Calculated properties

r2SCAN predicts that monoclinic LaPO4 has an electronic dielectric permittivity εel (r2SCAN meta-GGA) of 3.33.
r2SCAN predicts that double perovskite Sr2AlTaO6 [Fm-3m, no. 225] has an electronic dielectric permittivity εel (r2SCAN meta-GGA) of 4.02.
r2SCAN predicts that orthorhombic Y2Mo3O12 [Pbcn, no. 60] has an electronic dielectric permittivity εel (r2SCAN meta-GGA) of 2.78.
r2SCAN predicts that Zn4BeS5 (zinc beryllium sulfide) [I-4m2, no. 119] has an electronic dielectric permittivity εel (r2SCAN meta-GGA) of 5.34.